formula, space group, case, theory, result
ScIr3B, No. 221, -, "Meep, on r2SCAN", wire-grid extinction ratio at 365 nm 45.2 dB; wire-grid transmittance at 365 nm 61 %
Y2Bi2Te, No. 129, -, DFT-r2SCAN, shear modulus 29 GPa; Young's modulus 75 GPa
BaCu2SiTe4, No. 9, "temperature: 600, bands: hse06, carriers: holes, doping: 19", phonons at Γ and the response to a field (r2SCAN+rVV10), "static permittivity, as AMSET was given it 11.7; polar phonon's effective energy 16 meV"
CdGe2Te2Br2, No. 164, -, DFT-r2SCAN, magnetic moment 0.00 μB/atom